Ga1 Ru2 Sc8 (Imm2) was studied in r²SCAN, where its elastic constant (C44) equals 13.3 GPa, its elastic constant (C55) equals 36.7 GPa and its elastic constant (C66) equals 45.2 GPa. LaFeSi2 (Cmcm) was studied in r²SCAN, where its elastic constant (C11) equals 172 GPa, its elastic constant (C12) equals 54.3 GPa, its elastic constant (C13) equals 59.6 GPa, its elastic constant (C22) equals 160 GPa, its elastic constant (C23) equals 65.5 GPa and its elastic constant (C33) equals 177 GPa. Within r²SCAN, ordered Hf0.875Zr0.125O2 (P1) is found to have an elastic constant (C44) of 114 GPa, an elastic constant (C55) of 113 GPa, an elastic constant (C66) of 139 GPa, an elastic constant (C14) of 0.1 GPa, an elastic constant (C15) of -0.1 GPa and an elastic constant (C16) of 1.5 GPa. Eu1 Li1 O4 Ti1 (Pbcm) was studied in r²SCAN, where its elastic constant (C11) equals 107 GPa, its elastic constant (C12) equals 110 GPa, its elastic constant (C13) equals 102 GPa, its elastic constant (C22) equals 228 GPa, its elastic constant (C23) equals 66.7 GPa and its elastic constant (C33) equals 236 GPa. Ruddlesden-Popper NaYTiO4 (Pbcm) was studied in r²SCAN, where its elastic constant (C44) equals 83.3 GPa, its elastic constant (C55) equals 39.6 GPa and its elastic constant (C66) equals 54.7 GPa. Ba3 O9 W2 (R-3m) was studied in r²SCAN, where its elastic constant (C11) equals 222 GPa, its elastic constant (C12) equals 72.8 GPa, its elastic constant (C13) equals 60.0 GPa, its elastic constant (C33) equals 167 GPa, its elastic constant (C44) equals 50.7 GPa and its elastic constant (C14) equals -13.4 GPa. Within r²SCAN, O14 P4 Rh2 Sr1 (P-1) is found to have an elastic constant (C45) of -22.6 GPa, an elastic constant (C46) of -6.4 GPa and an elastic constant (C56) of 7.2 GPa. Cu3 La2 Pt1 (Pmm2) was studied in r²SCAN, where its elastic constant (C44) equals 7.4 GPa, its elastic constant (C55) equals 15.7 GPa and its elastic constant (C66) equals 20.1 GPa. Within r²SCAN, Ag3 Mg2 (I4/mmm) is found to have an elastic constant (C11) of 82.7 GPa, an elastic constant (C12) of 77.2 GPa, an elastic constant (C13) of 67.9 GPa, an elastic constant (C33) of 93.2 GPa, an elastic constant (C44) of 49.9 GPa and an elastic constant (C66) of 61.4 GPa. Within r2SCAN+rVV10, C34H28CaN2O8P2 (C2) is found to have an elastic constant (C46) of 4.0 GPa. Within r²SCAN, Rh1 Se4 Ti2 (C2/m) is found to have an elastic constant (C44) of 57.0 GPa, an elastic constant (C55) of 55.5 GPa, an elastic constant (C66) of 44.7 GPa, an elastic constant (C15) of -6.7 GPa, an elastic constant (C25) of 10.3 GPa and an elastic constant (C35) of 16.0 GPa. Rh3 Ti1 Zr2 (Immm) was studied in r²SCAN, where its elastic constant (C11) equals 255 GPa, its elastic constant (C12) equals 151 GPa, its elastic constant (C13) equals 117 GPa, its elastic constant (C22) equals 271 GPa, its elastic constant (C23) equals 157 GPa and its elastic constant (C33) equals 266 GPa. I3 La1 (Cmcm) was studied in r2SCAN+rVV10, where its elastic constant (C11) equals 50.2 GPa, its elastic constant (C12) equals 12.3 GPa, its elastic constant (C13) equals 19.1 GPa, its elastic constant (C22) equals 22.2 GPa, its elastic constant (C23) equals 7.9 GPa and its elastic constant (C33) equals 52.5 GPa. CuPt-ordered InAs0.5P0.5 was studied in r2SCAN+rVV10, where its elastic constant (C11) equals 114 GPa, its elastic constant (C12) equals 44.3 GPa, its elastic constant (C13) equals 37.2 GPa, its elastic constant (C33) equals 121 GPa, its elastic constant (C44) equals 27.2 GPa and its elastic constant (C14) equals -10.3 GPa. Within r²SCAN, Ni1 Pt4 Zn3 (I4/mmm) is found to have an elastic constant (C11) of 290 GPa, an elastic constant (C12) of 160 GPa, an elastic constant (C13) of 177 GPa, an elastic constant (C33) of 240 GPa, an elastic constant (C44) of 93.5 GPa and an elastic constant (C66) of 109 GPa. Within r²SCAN, Ga1 N1 Nb3 (Cmcm) is found to have an elastic constant (C11) of 326 GPa, an elastic constant (C12) of 182 GPa, an elastic constant (C13) of 162 GPa, an elastic constant (C22) of 297 GPa, an elastic constant (C23) of 138 GPa and an elastic constant (C33) of 401 GPa. Nb3Mo13 (Pm-3m) was studied in r²SCAN, where its elastic constant (C11) equals 468 GPa, its elastic constant (C12) equals 151 GPa and its elastic constant (C44) equals 92.3 GPa. Within r²SCAN, SrYIn6 (P4/mmm) is found to have an elastic constant (C11) of 75.8 GPa, an elastic constant (C12) of 33.2 GPa, an elastic constant (C13) of 32.3 GPa, an elastic constant (C33) of 77.7 GPa, an elastic constant (C44) of 30.3 GPa and an elastic constant (C66) of 29.8 GPa. Within r2SCAN+rVV10, Ba1 Pd1 Sb2 Zn1 (P4/nmm) is found to have an elastic constant (C11) of 99.3 GPa, an elastic constant (C12) of 49.3 GPa, an elastic constant (C13) of 52.7 GPa, an elastic constant (C33) of 91.5 GPa, an elastic constant (C44) of 39.3 GPa and an elastic constant (C66) of 30.3 GPa. Within r²SCAN, Sr2SnGe (Amm2) is found to have an elastic constant (C44) of 22.1 GPa, an elastic constant (C55) of 24.4 GPa and an elastic constant (C66) of 38.3 GPa. Within r2SCAN+rVV10, PtO2 (P63mc) is found to have an elastic constant (C11) of 391 GPa, an elastic constant (C12) of 117 GPa, an elastic constant (C13) of 37.2 GPa, an elastic constant (C33) of 60.0 GPa and an elastic constant (C44) of 21.5 GPa. Au(AsF6)2 (P-1) was studied in r2SCAN+rVV10, where its elastic constant (C44) equals 10.3 GPa, its elastic constant (C55) equals 11.2 GPa, its elastic constant (C66) equals 6.4 GPa, its elastic constant (C14) equals -1.4 GPa, its elastic constant (C15) equals 0.9 GPa and its elastic constant (C16) equals -0.1 GPa. Ti2Ta2Mo3 (C2/m) was studied in r²SCAN, where its elastic constant (C11) equals 283 GPa, its elastic constant (C12) equals 173 GPa, its elastic constant (C13) equals 134 GPa, its elastic constant (C22) equals 286 GPa, its elastic constant (C23) equals 152 GPa and its elastic constant (C33) equals 311 GPa. Within r2SCAN+rVV10, RhS2O6F2 (P-1) is found to have an elastic constant (C45) of 2.2 GPa, an elastic constant (C46) of -1.2 GPa and an elastic constant (C56) of 7.5 GPa. Within r²SCAN, Al2 P2 Sr1 (P6_3/mmc) is found to have an elastic constant (C11) of 138 GPa, an elastic constant (C12) of 36.4 GPa, an elastic constant (C13) of 33.7 GPa, an elastic constant (C33) of 139 GPa and an elastic constant (C44) of 46.0 GPa. C3 Ga3 Nb2 Zr4 (C2/c) was studied in r²SCAN, where its elastic constant (C46) equals -0.3 GPa. Co1 Ni2 O24 P6 V3 (P1) was studied in r2SCAN+U, where its elastic constant (C44) equals 64.3 GPa, its elastic constant (C55) equals 58.4 GPa, its elastic constant (C66) equals 61.5 GPa, its elastic constant (C14) equals 4.4 GPa, its elastic constant (C15) equals -0.8 GPa and its elastic constant (C16) equals -1.7 GPa. Ag3 Ga2 Sr2 (Cmcm) was studied in r²SCAN, where its elastic constant (C44) equals 13.5 GPa, its elastic constant (C55) equals 32.1 GPa and its elastic constant (C66) equals 9.3 GPa. Within r2SCAN+rVV10, Cs3 Pa1 Pu2 S6 (C2/m) is found to have an elastic constant (C46) of 10.7 GPa. Co1 Ir6 Pt1 (C2/m) was studied in r²SCAN, where its elastic constant (C44) equals 222 GPa, its elastic constant (C55) equals 175 GPa, its elastic constant (C66) equals 222 GPa, its elastic constant (C15) equals -38.8 GPa, its elastic constant (C25) equals 4.7 GPa and its elastic constant (C35) equals 39.0 GPa. Within r²SCAN, Ir5 Ni1 Sc6 (Cmmm) is found to have an elastic constant (C44) of 81.6 GPa, an elastic constant (C55) of 81.2 GPa and an elastic constant (C66) of 38.3 GPa. Fe1 Ti4 V1 (C2/m) was studied in r²SCAN, where its elastic constant (C44) equals 70.4 GPa, its elastic constant (C55) equals 55.0 GPa, its elastic constant (C66) equals 52.5 GPa, its elastic constant (C15) equals 5.1 GPa, its elastic constant (C25) equals 7.2 GPa and its elastic constant (C35) equals 0.7 GPa.